Computed values

| crystal | symmetry | method | longitudinal sound velocity vl (polycrystalline) [km/s] | polycrystalline transverse sound velocity [km/s] | Debye temperature derived from elastic moduli [K] |
|---|---|---|---|---|---|
| Mn2Rh3Ge | Cmmm | r2SCAN | 5.617 | 3.018 | 417.1 |